Calculated properties

crystal; symmetry; system; theory; result
monoclinic Ca2CoSbO6; P21/c, No. 14; (010) facet, outermost layer 2 O, subsurface Ca; r2SCAN+U; μ_loc (topmost Co atoms) 2.70 μB
florenskyite (TiFeP); -; (210) facet, outermost layer P, subsurface Ti; r2SCAN; μ_loc (topmost Fe atoms) 2.35 μB